First-principles data

According to r²SCAN, YGdS₃ (Pnma) has a mean Bader atomic volume of gadolinium of 16.3 Å³, a mean Bader atomic volume of yttrium of 14.3 Å³ and a mean Bader atomic volume of sulfur of 26.4 Å³.
At the r2SCAN+rVV10 shifted to the HSE06 gap level, EuCaRb₂P₂ (P4̄m2) shows a long-wavelength refractive index of 2.33, an ε_inf of 5.45, a n at 589 nm of 2.55, an optical anisotropy Δn in the long-wavelength limit of 0.054, a Δn(589 nm) of 0.116 and a photon energy hν at the 1 per micron onset of direct absorption of 1.72 eV.
At the r²SCAN level, PtNb₂Ti₅ (I4/mmm) shows a total DOS at the Fermi energy calculated with SOC of 1.26 per eV per atom and an E_coh with spin-orbit coupling of 5.40 eV per atom.
According to r2SCAN+SOC, InCsBr₃ (P1̄) has a valence-band spin splitting of 0.00 meV, a coefficient α of the SOC-induced valence-band spin splitting of 0.00 eV Å, a conduction-band spin splitting of 0.00 meV and a spin-splitting parameter α of the conduction band of 0.00 eV Å.
At the r2SCAN+rVV10 level, GaCuBrCl₃ (P1) shows an atomic volume of 24.7 Å³/atom.
According to r²SCAN, Pd₈Mg₂Sb (Immm) has a L* of 81, a CIELAB a* of 1, a CIELAB b* of 5 and a CIELAB chroma of 6.
According to r²SCAN, Nb₂AgF₁₁ (Ibam) has an effective hole mass along the crystallographic c axis of 13 m₀ and a mh* along b of 35 m₀.
According to r²SCAN, Sn₆Nb₆Hf (P6/mmm) has a resistivity–mean free path product along the worst axis of 28.0 ×10⁻¹⁶ Ω m².
According to r²SCAN, Ga₂Ti₈C₃N₃ (P3̄m1) has a closest Ti–C contact distance of 2.05 Å, a closest Ti–N contact distance of 2.07 Å and a closest Ti–Ga contact distance of 2.78 Å.
At the r²SCAN level, MoTa₁₂O₃₃ (C2) shows an atomic volume of 13.8 Å³/atom.
According to r2SCAN+U, V₂CrO₆ (P4₂/mnm) has an interband contribution to ε2 at 3 eV of 3.5 and an interband contribution to ε2 at 5 eV of 5.8.
According to r²SCAN, Ti₂ZrSr₃O₉ (C2/m) has a mean Bader atomic volume of strontium of 15.9 Å³, a mean Bader atomic volume of zirconium of 9.6 Å³, a mean Bader atomic volume of titanium of 6.8 Å³ and a mean Bader atomic volume of oxygen of 13.1 Å³.
At the r2SCAN+rVV10 level, ThSr₃S₇ (Imm2) shows a mean Bader atomic volume of strontium of 18.9 Å³, a mean Bader atomic volume of thorium of 19.6 Å³ and a mean Bader atomic volume of sulfur of 29.2 Å³.
According to r²SCAN, the 193Ir Mössbauer spectrum of Remeika phase Sn₁₃Ir₄Sm₃ has an isomer shift (IS) at the Ir site relative to Ir metal of -0.59 mm/s.
According to r²SCAN, Y2AuAs (Cmcm) has an ωp of 2.98 eV, a root mean square (RMS) electron velocity on the Fermi surface of 4.87 ×10⁵ m/s, a product of resistivity and mean free path of 30.4 ×10⁻¹⁶ Ω m², a min. plasma freq. of 1.02 eV, a largest principal value of ωp of 3.83 eV and a ρ × λ (best axis) of 17.8 ×10⁻¹⁶ Ω m².
At the r²SCAN level, AlZnIr₂Mn₂Ti₂ (P4̄m2) shows an atomic volume of 14.3 Å³/atom.